{"compound": "Ru(0001) (clean surface)", "system": "reaction Ta(NMe2)5 → C10H29N5Ta* + H* (by C-H scission; Ta(NMe2)5 = pentakis(dimethylamido)tantalum) at a full inhibitor layer of aniline (bound by aniline → C6H6N* + ½ H2; 1.9 per nm²), supercell area of 1.57 nm²", "method": "r2SCAN+rVV10", "length of the reacting C–H bond in the transition-state structure [Å]": 1.73, "length of the reacting H–Ru bond in the transition-state structure [Å]": 2.02, "length of the reacting C–Ru bond in the transition-state structure [Å]": 3.08}